1. gaseous pyrazole: r2SCAN-D4//ωB97X-D3(BJ) IP_ad 9.12 eV
2. SiCl₂I(ads) → SiClI(ads) + Cl(ads) on tetragonal MoSi₂(110) (Mo/Si termination): r2SCAN+rVV10//rev-vdW-DF2 (remark: not checked against measurements) ΔE of reaction with adsorbates at infinite separation 0.04 eV
3. aminated m-HfO₂(001) with 3.8 bridging NH₂/nm² and 3.8 bridging OH/nm², O atom (in C5H7O2; bonded to C, and to Hf of the surface) of reacted acetylacetone (enol) (split into C5H7O2 (on Hf) and H (on N)), surface coverage 0.95 nm⁻²: PBEsol ΔSCF on r2SCAN+rVV10 geometries (remark: its lab check passed, but had no case like this; the surface is metastable, as it has a lower form; other products may be lower) O 1s binding energy (referenced to the vacuum level of the adsorbate-free surface, calibrated to one measured line) 536.54 eV, O 1s core-level shift with respect to the substrate line 1.73 eV
4. α-cristobalite SiO2(101) with 4.9 single silanols per nm², band of the bend of OH bonded to Si (the higher in wavenumber of 2 such; one mode per cell) at the reacting site after the step O-H* + SiH3(NiPr2) → O-SiH3* + HNiPr2, 1.6 nm² cell: GGA-PBEsol (remark: not checked against measurements; the product may have lower forms; less sure, as it couples to atoms that were held) absolute IR intensity A per cell (E-field perpendicular to the surface) 14 km/mol
5. InP(001)-(2×2), H-covered, reaction Mg(C5H5)2(g) + H* → MgC5H5* + C5H6(g) (exchange with a surface group; the molecule's C atom bonds to the surface group's H atom, and the rest of the molecule stays on the surface) at a surface P atom, 1 H/dimer, cell area 1.39 nm²: RPBE//r2SCAN+rVV10 (remark: not checked against measurements) activation barrier from the adsorbed state 0.62 eV, saddle-point energy relative to the separated reactants 1.14 eV, reverse reaction barrier relative to the adsorbed product state 0.17 eV, overall kinetic barrier for reaction and desorption (largest cumulative climb between any state and a later one) 1.14 eV
6. unimolecular gas-phase decomposition of the rearranged WOS₂ monocation to WOS⁺ + S: ωB97M-V//ωB97X-D3(BJ) (remark: not checked against measurements) dissociation energy (T = 0 K) 3.78 eV
7. adsorbed NO on Ru(10-11): rev-vdW-DF2 minimum bond length from adsorbed-species nitrogen to surface ruthenium 1.96 Å, minimum bond length from adsorbed-species oxygen to surface ruthenium 2.14 Å, d_N–O of the adsorbed species 1.38 Å
8. LuSi [Cmcm], 0.2 at.% Lu-rich: PBEsol + dilute-defect thermodynamics (remark: the same calculation in r2SCAN missed its lab check on diffusion in compounds; a lower path may exist) effective activation energy for diffusion via Si vacancies along the b axis at 300 °C (formation + migration) 4.84 eV, Q_eff ∥ b (300 °C, Lu antisite-vacancy pair, formation + migration) 3.97 eV, Q_eff ∥ b (300 °C, Si antisite-vacancy pair, formation + migration) 11.89 eV, Q_eff for b-axis diffusion via divacancies at 300 °C, E_f + Em 5.78 eV